[r2SCAN] VMoSi (P-62m, #189): Bader partial charge averaged over V sites = 0.83 e, Bader partial charge averaged over Mo sites = 0.20 e, Bader partial charge averaged over Si sites = -1.03 e
[r2SCAN+U] VO(SeO3) (P2_1/c, #14): Bader partial charge averaged over V sites = 2.17 e, Bader partial charge averaged over Se sites = 2.15 e, Bader partial charge averaged over O sites = -1.08 e